[MACE-MPA-0 (machine-learned potential)] Fe4Co3PtNi2 (space group P4mm): formation energy from the elements = 0.0 eV per atom